DFT results

Task: estimate the LAK on r2SCAN geometries result for an O atom (bonded to 2 In, 1 Ga and 1 Zn at 1.85 to 2.39 Å) in amorphous InGaZnO4 of low density (5.53 g/cm³) (defect-free, quenched sample 4) (remark: such values missed their lab check; a learned potential made the glass).
Answer: quadrupole coupling C_Q of ¹⁷O -3.13 MHz

Task: estimate the LAK on r2SCAN geometries result for an O atom (bonded to 2 In and 2 Zn; 3.08 Å from the defect) at interstitial H (charge +1; as a hydroxyl; nearest metals Zn at 2.4 Å, Zn at 2.5 Å, Zn at 2.6 Å, In at 2.7 Å and Zn at 2.8 Å) in amorphous In-Zn oxide (In:Zn = 1:3) (remark: such values missed their lab check; a learned potential made the glass; includes a lasting rearrangement of the glass).
Answer: quadrupole coupling C_Q of ¹⁷O 1.99 MHz

Task: estimate the r2SCAN result for an O atom (bonded to 4 In; 3.47 Å from the defect) at an O vacancy holding one H (charge -1; as H on metal; the missing O was bonded to 3 In and 1 Ga; nearest metals In at 1.8 Å, In at 2.4 Å, Ga at 2.6 Å, In at 3.5 Å and In at 3.6 Å) in amorphous In-Ga-Zn oxide (In:Ga:Zn = 2:1:1) (remark: such values missed their lab check; a learned potential made the glass; it may ionize in a larger cell; metals trap two of the electrons, and in HSE06 such forms are almost never as stable as charge +1; includes a lasting rearrangement of the glass).
Answer: quadrupole coupling C_Q of ¹⁷O 4.08 MHz and field-gradient asymmetry η 0.24

Q: What does HSE06 on r2SCAN geometries give for an O atom (bonded to 3 In and 1 Ga; 3.43 Å from the defect) at an O vacancy (charge 0; the missing O was bonded to 2 In and 1 Ga; nearest metals Ga at 1.6 Å, In at 1.9 Å, In at 2.4 Å, Ga at 3.0 Å and Ga at 3.4 Å) in amorphous In-Ga oxide (In:Ga = 1:2) (remark: such values missed their lab check; a learned potential made the glass; the sign means little, as η is near 1)?
A: The quadrupole coupling C_Q of ¹⁷O is -2.34 MHz.

Task: estimate the r2SCAN result for an O atom (bonded to 1 In and 2 Ga; 3.18 Å from the defect) at interstitial H (charge +1; as a hydroxyl; nearest metals Ga at 2.4 Å, In at 2.7 Å, Ga at 2.8 Å, In at 2.9 Å and In at 3.1 Å) in a-In-Ga-O (cation ratio In:Ga = 1:1) (remark: such values missed their lab check; a learned potential made the glass; includes a lasting rearrangement of the glass).
Answer: quadrupole coupling C_Q of ¹⁷O 3.93 MHz and field-gradient asymmetry η 0.17

Task: estimate the LAK on r2SCAN geometries result for an O atom (of a hydroxyl; neighbours Zn at 2.03 Å (which has 4 O), Zn at 2.12 Å (4 O), Zn at 2.13 Å (4 O); H at 0.972 Å; 0.97 Å from the defect) at interstitial H (charge +1; as a hydroxyl; nearest metals Zn at 2.5 Å, Zn at 2.5 Å, Zn at 2.5 Å, Zn at 2.9 Å and Ga at 2.9 Å) in a-Ga-Zn-O (cation ratio Ga:Zn = 1:2) (remark: such values missed their lab check; a learned potential made the glass).
Answer: quadrupole coupling C_Q of ¹⁷O -6.46 MHz and field-gradient asymmetry η 0.38

Q: What does HSE06 on r2SCAN geometries give for an O atom (bonded to 2 In and 1 Ga; 2.93 Å from the defect) at an O vacancy (charge +2; the missing O was bonded to 2 In and 1 Zn; nearest metals In at 2.6 Å, In at 2.6 Å, Zn at 2.9 Å, Ga at 3.1 Å and In at 3.5 Å) in In-Ga-Zn oxide (amorphous, 3:1:1 metal atomic ratio) (remark: such values missed their lab check; a learned potential made the glass; includes a lasting rearrangement of the glass)?
A: The quadrupole coupling C_Q of ¹⁷O is 5.02 MHz.

Q: What does HSE06 on r2SCAN geometries give for an O atom (bonded to 2 In and 2 Zn; to 2 In and 1 Zn without the defect; 3.82 Å from the defect) at interstitial H (charge -1; as a hydroxyl; nearest metals Ga at 2.4 Å, Ga at 2.5 Å, Zn at 2.6 Å, Zn at 2.7 Å and In at 2.8 Å) in amorphous In-Ga-Zn oxide (In:Ga:Zn = 1:3:2) (remark: such values missed their lab check; a learned potential made the glass; metals trap two of the electrons, and in HSE06 such forms are almost never as stable as charge +1)?
A: The quadrupole coupling C_Q of ¹⁷O is 4.01 MHz.

Task: estimate the r2SCAN result for an O atom (bonded to 1 In, 1 Ga and 2 Zn at 1.87 to 2.17 Å) in In-Ga-Zn oxide (amorphous, 3:1:2 metal atomic ratio) (defect-free, quenched sample 3) (remark: such values missed their lab check; a learned potential made the glass).
Answer: quadrupole coupling C_Q of ¹⁷O 2.45 MHz and field-gradient asymmetry η 0.86

Task: estimate the HSE06 on r2SCAN geometries result for an O atom (bonded to 4 In; to 3 In without the defect; 2.33 Å from the defect) at an O vacancy holding one H (charge -1; as H on metal; the missing O was bonded to 3 In; nearest metals In at 1.9 Å, In at 2.0 Å, In at 2.4 Å, In at 2.7 Å and Zn at 4.0 Å) in amorphous In-Zn oxide (In:Zn = 5:1) (remark: such values missed their lab check; a learned potential made the glass; the structure isn't a minimum in HSE06; it may ionize in a larger cell; metals trap two of the electrons, and in HSE06 such forms are almost never as stable as charge +1; the sign means little, as η is near 1).
Answer: quadrupole coupling C_Q of ¹⁷O 2.69 MHz

Q: What does HSE06 on r2SCAN geometries give for an O atom (neighbours Ga at 1.86 Å (which has 3 O), In at 2.09 Å (5 O), In at 2.43 Å (6 O); 2.89 Å from the defect) at interstitial H (charge -1; as H on metal; nearest metals Ga at 1.5 Å, Ga at 3.0 Å, In at 3.0 Å, Ga at 3.1 Å and Ga at 3.2 Å) in a-In-Ga-O (cation ratio In:Ga = 3:1) (remark: such values missed their lab check; a learned potential made the glass; usually not the lowest form at this charge)?
A: The quadrupole coupling C_Q of ¹⁷O is 6.09 MHz and the field-gradient asymmetry η is 0.70.

Task: estimate the r2SCAN result for an O atom (bonded to 2 Ga and 1 Zn at 1.83 to 2.03 Å) in In-Ga-Zn oxide (amorphous, 3:2:1 metal atomic ratio) (defect-free, quenched sample 2) (remark: such values missed their lab check; a learned potential made the glass).
Answer: quadrupole coupling C_Q of ¹⁷O 5.22 MHz and field-gradient asymmetry η 0.18

Q: What does LAK on r2SCAN geometries give for an O atom (bonded to 3 In and 1 Zn at 2.08 to 2.29 Å) in In-Ga-Zn oxide (amorphous, 4:1:1 metal atomic ratio) (defect-free, quenched sample 3) (remark: such values missed their lab check; a learned potential made the glass)?
A: The quadrupole coupling C_Q of ¹⁷O is 2.81 MHz.

Task: estimate the LAK on r2SCAN geometries result for an O atom (bonded to 1 In, 1 Ga and 1 Zn; 3.60 Å from the defect) at an O vacancy (charge +2; the missing O was bonded to 2 In, 1 Ga and 1 Zn; nearest metals In at 2.4 Å, In at 2.5 Å, Zn at 2.6 Å, Ga at 2.8 Å and Zn at 2.9 Å) in In-Ga-Zn oxide (amorphous, 2:1:3 metal atomic ratio) (remark: such values missed their lab check; a learned potential made the glass).
Answer: quadrupole coupling C_Q of ¹⁷O 4.06 MHz

Task: estimate the r2SCAN with semicore states result for an O atom (bonded to 1 In and 2 Ga at 1.88 to 2.13 Å) in In-Ga-Zn oxide (amorphous, 2:3:1 metal atomic ratio) (defect-free, quenched sample 1) (remark: such values missed their lab check; a learned potential made the glass).
Answer: quadrupole coupling C_Q of ¹⁷O 5.72 MHz

Q: What does LAK on r2SCAN geometries give for an O atom (bonded to 4 In at 2.11 to 2.30 Å) in am-In2O3 (defect-free, quenched sample 2) (remark: such values missed their lab check; a learned potential made the glass)?
A: The quadrupole coupling C_Q of ¹⁷O is -1.92 MHz.